First-principles data

DD-PBE0 on HSE06 geometries gives a selenium dopant on a nitrogen site in β-Si3N4 (q = -2, S = 1/2, 3-fold coordinated N site with a mean Si–N distance of 1.74 Å, approximate C1 symmetry) (remark: this charge is never the stable one) a total net spin on nitrogen atoms of 0.24 electrons, a total net spin on selenium atoms of 0.14 electrons and a total net spin on silicon atoms of 0.62 electrons.
r2SCAN on HSE06 geometries predicts that a nitrogen–yttrium defect pair (N_O–Y_Zr) in monoclinic ZrO2 (P2_1/c) (q = +1, S = 1/2, 3-fold coordinated O site with a mean Zr–O distance of 2.09 Å, approximate C1 symmetry) has a total net spin on nitrogen atoms of 0.76 electrons, a total net spin on oxygen atoms of 0.23 electrons, a total net spin on yttrium atoms of 0.00 electrons and a total net spin on zirconium atoms of 0.01 electrons.